MgAlF5·2H2O (space group Imma) by DFT (r2SCAN) => isochoric specific heat capacity (298 K) 1.15 kJ/(kg K)
HfNiCuSi₂ (space group I4̄m2) by DFT (r2SCAN) => electron-phonon coupling strength 0.19, share of the total EPC constant due to the three lowest-frequency phonon branches 37 %, superconducting critical temperature Tc 0.00 K, Tc^aniso 0.00 K, Sommerfeld constant γ including the electron-phonon factor (1 + λ) 3.4 mJ/(K² mol of formula units), electronic density of states N(EF) for both spin directions 0.24 per eV per atom
BaSr₃Te₄ (space group Pm3̄m), calculated at 300 K by r2SCAN+rVV10 => κph 7.2 W/(m K), monoisotopic lattice thermal conductivity 7.4 W/(m K), lattice thermal conductivity κL for 100 nm grains 4.7 W/(m K), lattice component of thermal diffusivity 6.9 mm²/s, isochoric volumetric heat capacity 1.05 MJ/(m³ K), specific-heat-weighted anharmonic phonon linewidth in percent of frequency 1.0
Mo₂O₅ (space group Pmmn) by r2SCAN+U+rVV10 => formation energy -1.90 eV per atom